Calculated properties

Crystal & Symmetry & Theory & Static permittivity & measured \\
\hline
TlHCO$_2$ & Pnna & r2SCAN & 12 & - \\
KCd$_4$P$_3$ & R-3m & r2SCAN & 26 & - \\
Sr$_2$ClF$_3$ & P-3m1 & r2SCAN & 10 & - \\
Na$_2$SrSnSe$_4$ & Fmm2 & r2SCAN+rVV10 & 14 & - \\
Zn$_3$Si$_2$S$_3$ & R3m & r2SCAN & 13 & - \\
Ac2MgZrO6 & P21/m & r2SCAN & 28 & - \\
HgZnSiTe$_4$ & I-4 & r2SCAN+rVV10 & 14 & - \\
RbTa(PO4)2 & C2/m & r2SCAN+rVV10 & 9 & - \\
Sb$_2$SiO$_5$ & C2/c & PBEsol & 29 & - \\
CsTlCl2 & Fm-3m & r2SCAN+rVV10 & 21 & - \\
SiO$_2$ & P2$_1$ & r2SCAN+rVV10 & 4 & SiO2 (amorphous, fused quartz): static permittivity 3.9 (at 1 MHz) \\
PbBrCl & Pnma & r2SCAN+rVV10 & 46 & - \\